DFT results

compound  symmetry  functional  ΔH$_f$ [eV atom⁻¹]
tetragonal Hf$_3$Pd$_{12}$Ga  P4/mmm, no. 123  r2SCAN meta-GGA  -0.80
tetragonal Li$_2$AgVSe$_4$  I$\bar{4}$, no. 82  r2SCAN meta-GGA  -0.85
tetragonal LaRuGa$_6$  P4/mmm, no. 123  r2SCAN meta-GGA  -0.46
SiCH2Cl3  P21/c  r²SCAN+rVV10  -0.92